When the Be(Al)-Ti(Al) associate in Al1 N1 (charge +1, spin 1/2, about Cs symmetry, nucleus: Ti with 4 N at 1.91 Å, part of the defect, 5.0 Å from the atom with the most spin) is calculated with HSE (remark: transition-metal guests' couplings missed their lab check), the ⁴⁷Ti hyperfine matrix eigenvalue with the smallest absolute value is -1.72 MHz, the principal value of A(⁴⁷Ti) with the second-largest magnitude is -1.76 MHz, the principal value of A(⁴⁷Ti) with the largest magnitude is -2.17 MHz and the core correction A_1c to the isotropic ⁴⁷Ti HFCC is 0.17 MHz.